{"formula": "orthorhombic CrCTe", "sg": "Pmn21", "case": "+2% biaxial strain in the (010) plane", "xc": "r²SCAN", "N(E) within ~0.2 eV of E_F [states/eV per atom]": 0.292, "spin polarization near the Fermi level [%]": 67.70, "maximum spin magnetic moment on a single atom [μ_B]": 2.736}
{"formula": "NiCu3", "sg": "Cmmm", "case": "-1.2% biaxial strain in the (100) plane", "xc": "GGA-PBEsol", "N(E) within ~0.2 eV of E_F [states/eV per atom]": 0.499, "⟨v_F⟩ [10⁵ m/s]": 4.971, "total energy per atom referenced to zero strain [meV/atom]": 3.138, "mean in-plane normal stress in the tension-positive convention [GPa]": -3.615}
{"formula": "hexagonal RhCo", "sg": "P-6m2", "xc": "GGA-PBEsol", "N(E) within ~0.2 eV of E_F [states/eV per atom]": 1.187, "⟨v_F⟩ [10⁵ m/s]": 3.435, "spin polarization near the Fermi level [%]": -5.15, "Voigt–Reuss–Hill shear modulus [GPa]": 126.3, "VRH-averaged elastic modulus E [GPa]": 323.1, "C11 [GPa]": 437.5}
{"formula": "tetragonal ordered Zr0.5Hf0.5N", "sg": "P4/mmm", "case": "on the lattice of ZrTiN2", "xc": "GGA-PBE", "N(E) within ~0.2 eV of E_F [states/eV per atom]": 0.291, "⟨v_F⟩ [10⁵ m/s]": 10.51, "Voigt–Reuss–Hill shear modulus [GPa]": 187.0, "VRH-averaged elastic modulus E [GPa]": 477.7, "C11 [GPa]": 589.9, "C12 [GPa]": 317.8}
{"formula": "D022 titanium trialuminide", "case": "-2.4% uniaxial strain along [110], other dimensions held", "xc": "r²SCAN", "N(E) within ~0.2 eV of E_F [states/eV per atom]": 0.385, "⟨v_F⟩ [10⁵ m/s]": 5.172, "total energy per atom referenced to zero strain [meV/atom]": 8.917, "uniaxial stress σ (positive in tension) [GPa]": -7.810}
{"formula": "cubic Li2PdIn", "sg": "F-43m", "xc": "GGA-PBE", "N(E) within ~0.2 eV of E_F [states/eV per atom]": 0.365, "⟨v_F⟩ [10⁵ m/s]": 9.006}
{"formula": "cubic AuPdZn2", "sg": "Fm-3m", "xc": "PW91", "N(E) within ~0.2 eV of E_F [states/eV per atom]": 0.319, "⟨v_F⟩ [10⁵ m/s]": 11.26}
{"formula": "SiC", "sg": "P63/mmc", "xc": "PW91", "N(E) within ~0.2 eV of E_F [states/eV per atom]": 0.122}
{"formula": "trigonal FeCoNi", "sg": "P3m1", "xc": "GGA-PBEsol", "N(E) within ~0.2 eV of E_F [states/eV per atom]": 1.017, "⟨v_F⟩ [10⁵ m/s]": 2.617, "spin polarization near the Fermi level [%]": -68.79, "maximum spin magnetic moment on a single atom [μ_B]": 2.656}
{"formula": "monoclinic TiPt2PdSi4", "sg": "Pm", "xc": "r²SCAN", "N(E) within ~0.2 eV of E_F [states/eV per atom]": 0.512}
{"formula": "Ti2NbTa2C5", "sg": "R3m", "case": "-2.25% uniaxial strain along [0001]", "xc": "GGA-PBEsol", "N(E) within ~0.2 eV of E_F [states/eV per atom]": 0.321, "total energy per atom referenced to zero strain [meV/atom]": 7.922, "uniaxial stress σ (positive in tension) [GPa]": -10.56}
{"formula": "orthorhombic TiTaSiGe", "sg": "Pmmm", "case": "+1% uniaxial strain along [100]", "xc": "LDA", "N(E) within ~0.2 eV of E_F [states/eV per atom]": 0.487}
{"formula": "hexagonal Co4GeTi", "sg": "P-6m2", "case": "at 5 GPa", "xc": "GGA-PBE", "N(E) within ~0.2 eV of E_F [states/eV per atom]": 1.018}
{"formula": "monoclinic Hf2Nb2CN3", "sg": "Pm", "xc": "LDA", "N(E) within ~0.2 eV of E_F [states/eV per atom]": 0.278}
{"formula": "orthorhombic Ag3Cu2NiSn2", "sg": "Pmm2", "case": "-0.75% biaxial strain in the (001) plane", "xc": "r2SCAN+rVV10", "N(E) within ~0.2 eV of E_F [states/eV per atom]": 0.332}
{"formula": "tetragonal CrTaN2", "sg": "P4/mmm", "xc": "GGA-PBEsol", "N(E) within ~0.2 eV of E_F [states/eV per atom]": 0.429, "⟨v_F⟩ [10⁵ m/s]": 6.369, "spin polarization near the Fermi level [%]": 0.98, "maximum spin magnetic moment on a single atom [μ_B]": 2.341}